First-principles data

Formula, Space group, Theory, Result
Sr2PtSi3, #69, DFT-r2SCAN, interband contribution to ε2 at 0.5 eV 37; interband contribution to ε2 at 0.75 eV 35; interband contribution to ε2 at 1 eV 15; interband contribution to ε2 at 1.25 eV 8.9; interband contribution to ε2 at 1.5 eV 9.7; interband contribution to ε2 at 2 eV 9.4
Pd2Au3In2, #12, DFT-r2SCAN, interband contribution to ε2 at 0.5 eV 45; interband contribution to ε2 at 0.75 eV 30; interband contribution to ε2 at 1 eV 24; interband contribution to ε2 at 1.25 eV 17; interband contribution to ε2 at 1.5 eV 14; interband contribution to ε2 at 2 eV 10
Y2Fe3Ni, #166, DFT-r2SCAN, interband contribution to ε2 at 3 eV 13; interband contribution to ε2 at 5 eV 6.7
Ti5Si2Te, #140, DFT-r2SCAN, interband contribution to ε2 at 0.5 eV 52; interband contribution to ε2 at 0.75 eV 41; interband contribution to ε2 at 1 eV 34; interband contribution to ε2 at 1.25 eV 27; interband contribution to ε2 at 1.5 eV 22; interband contribution to ε2 at 2 eV 17
SrMo6Te6, #174, r²SCAN+rVV10, interband contribution to ε2 at 0.5 eV 0.08; interband contribution to ε2 at 0.75 eV 0.23; interband contribution to ε2 at 1 eV 1.7; interband contribution to ε2 at 1.25 eV 5.9; interband contribution to ε2 at 1.5 eV 7.7; interband contribution to ε2 at 2 eV 11
CaPtIn, Pnma, DFT-r2SCAN, interband contribution to ε2 at 3 eV 11; interband contribution to ε2 at 5 eV 4.5
Sr2AgGa3Ge4, P-4m2, DFT-r2SCAN, interband contribution to ε2 at 0.5 eV 46; interband contribution to ε2 at 0.75 eV 35; interband contribution to ε2 at 1 eV 16; interband contribution to ε2 at 1.25 eV 12; interband contribution to ε2 at 1.5 eV 12; interband contribution to ε2 at 2 eV 21
BaIrAuBi2, #11, r²SCAN+rVV10, interband contribution to ε2 at 0.5 eV 47; interband contribution to ε2 at 0.75 eV 26; interband contribution to ε2 at 1 eV 20; interband contribution to ε2 at 1.25 eV 18; interband contribution to ε2 at 1.5 eV 19; interband contribution to ε2 at 2 eV 14